{"compound": "Ta5W", "space_group": "P-3m1", "system": "at 16 GPa", "method": "rev-vdW-DF2", "DOS within ~0.2 eV of E_F [states/eV per atom]": 1.040}